Computed values

RuGe$_{2}$ (space group P4/mmm, #123), on the lattice of RuSi2; MACE-MPA-0 (machine-learned potential); bulk modulus B$_{0}$: 312 GPa
HfZr$_{2}$NbTe$_{8}$ (space group P2/m, #10); rVV10; bulk modulus B$_{0}$: 31 GPa
RaPdCl$_{6}$ (space group R$\bar{3}$m, #166); GGA-PBEsol; bulk modulus B$_{0}$: 25 GPa
Ca2AgPd3Al4 (space group P-4m2); PET-OMAD-S (machine-learned potential); bulk modulus B$_{0}$: 86 GPa